Computed values

rhombohedral Y<sub>2</sub>SiS in No. 166 was studied in r2SCAN+rVV10, where its shear modulus equals 46 GPa and its Young's modulus equals 116 GPa.

Within r2SCAN, tetragonal Co<sub>2</sub>IrPd<sub>6</sub>Pt in No. 123 is found to have a shear modulus of 74 GPa and a Young's modulus of 199 GPa.

Within r2SCAN+rVV10, trigonal TlBi<sub>4</sub>S<sub>7</sub> in No. 164 is found to have a shear modulus of 18 GPa and a Young's modulus of 46 GPa.

monoclinic Li<sub>2</sub>H<sub>4</sub>TeO<sub>6</sub> in No. 12 was studied in r2SCAN+rVV10, where its shear modulus equals 38 GPa and its Young's modulus equals 93 GPa.

rhombohedral Ir<sub>5</sub>Pd<sub>2</sub> in No. 166 was studied in r2SCAN, where its shear modulus equals 149 GPa and its Young's modulus equals 385 GPa.

KHf4N5 in R-3m was studied in PBEsol, where its shear modulus equals 106 GPa and its Young's modulus equals 266 GPa.

rhombohedral Ti<sub>3</sub>Ru<sub>4</sub>Sb<sub>2</sub> in No. 160 was studied in r2SCAN, where its shear modulus equals 97 GPa and its Young's modulus equals 251 GPa.

orthorhombic RhPt<sub>2</sub> in No. 71 was studied in r2SCAN+rVV10, where its shear modulus equals 103 GPa and its Young's modulus equals 273 GPa.

NaTa25Te6Se4 in P4 was studied in r2SCAN+rVV10, where its shear modulus equals 21 GPa and its Young's modulus equals 57 GPa.

tetragonal SrAc<sub>2</sub>O<sub>4</sub> in No. 122 was studied in r2SCAN, where its shear modulus equals 31 GPa and its Young's modulus equals 85 GPa.

monoclinic Mn<sub>3</sub>V<sub>2</sub>O<sub>10</sub> in No. 12 was studied in r2SCAN+rVV10, where its shear modulus equals 18 GPa and its Young's modulus equals 47 GPa.

triclinic RbSr<sub>2</sub>La<sub>2</sub>BiCu<sub>3</sub>O<sub>10</sub> in No. 2 was studied in r2SCAN, where its shear modulus equals 41 GPa and its Young's modulus equals 100 GPa.

Within r2SCAN, rhombohedral TiTaN<sub>3</sub> in No. 148 is found to have a shear modulus of 112 GPa and a Young's modulus of 295 GPa.

trigonal Ni<sub>8</sub>AlGe<sub>7</sub>Te<sub>8</sub>O<sub>48</sub> in No. 149 was studied in r2SCAN+U, where its shear modulus equals 82 GPa and its Young's modulus equals 211 GPa.

Within r2SCAN, monoclinic Lu<sub>2</sub>WO<sub>6</sub> in No. 13 is found to have a shear modulus of 85 GPa and a Young's modulus of 221 GPa.

cubic Ag<sub>3</sub>NbSe<sub>4</sub> in No. 215 was studied in r2SCAN+rVV10, where its shear modulus equals 10 GPa and its Young's modulus equals 27 GPa.